Simulation summary

Formula; Space group; Case; Theory; Remark; Result; lab value
Ba2Au2Sn(100) surface; Immm; 7.1 Å film; GGA-PBEsol; -; surface energy σ 0.65 J m-2; -
Zr3Ti2Ag(110) surface; P4/mmm; 8.7 Å film; WC; doubtful: it includes the strain energy of another functional's geometry; surface energy σ 1.71 J m-2; -
BaYPt2P2; P-3m1; (11-20) surface, 8.2 Å film; HSE; -; work function 3.77 eV; -
AgAlO2 (silver aluminium oxide); I-42d; neutral Ag self-interstitial (Ag_i), 32-atom cell; HSE; -; "theoretical max. energy gap near EF 1.516 eV; theoretical occupied-unoccupied gap 0.000 eV"; undoped AgAlO2 (β, cristobalite type): band gap = 2.83 eV
SrRh2Zn2; I4/mmm; (100) surface, 6.4 Å film; HSE; -; near-Fermi-level density of states (DOS, window half-width ≈ 0.2 eV) 0.410 states/eV per atom; -
Ir2Si; Pnma; Si-site Li (LiSi), 1 in 8; r²SCAN; -; "unit cell dimension a 5.239 Å; b 3.992 Å; c-axis lattice parameter 7.648 Å; mean dopant-site bond length (CN = 7) 2.519 Å; relative change in volume per atom -0.883 %"; -
SrCuGe(11-20) surface; P-6m2; 12.5 Å film; WC; doubtful: it includes the strain energy of another functional's geometry; surface energy σ 0.98 J m-2; -
HgZn2SeTe2; P3m1; Se-site As (AsSe) (next to 4 Zn), 1 in 6; HSE; doubtful; "total spin magnetic moment of the cell 0.000 Bohr magnetons; largest local spin magnetic moment μ_spin 0.074 Bohr magnetons"; -
SrBiO2Br(010) surface; P21/m; 6.4 Å film; HSE; -; "average nearest-neighbor distance 2.340 Å; shortest interatomic distance 2.031 Å"; -
Rb2PdH4(100) surface; I4/mmm; 6.0 Å film; r²SCAN; -; valence band maximum below the vacuum level 4.58 eV; -
SrCuBiSe3; P-1; neutral Se monovacancy (VSe) (5-fold site), 36-atom cell, from the pure elements; HSE; doubtful: it includes the strain energy of another functional's geometry; defect formation enthalpy ΔHf 2.25 eV; -
ordered AlSb0.25P0.75; P-43m; -; r²SCAN; doubtful; static dielectric constant κ 10.2; -
RuTlTeO6; P312; (11-20) surface, 10.5 Å film; GGA-PBEsol; -; "average nearest-neighbor distance 1.920 Å; film thickness (nucleus to nucleus) 10.34 Å; shortest interatomic distance 1.683 Å"; -
TaOCl2Br; C2/m; Cl-site Se (SeCl) (2-fold site), 1 in 12; r2SCAN+rVV10; -; "total spin magnetic moment of the cell 1 Bohr magnetons; largest local spin magnetic moment μ_spin 0.673 Bohr magnetons"; -
BaMgAsH; P4/nmm; -; BEEF-vdW; -; cell volume per atom 23.7 Å³/atom; -
CuAu-type copper indium disulfide; -; In-site Ta (TaIn), 1 in 8; r²SCAN; -; "unit cell dimension a 3.957 Å; c-axis lattice parameter 5.402 Å; mean dopant-site bond length (CN = 4) 2.339 Å; relative change in volume per atom -0.338 %"; -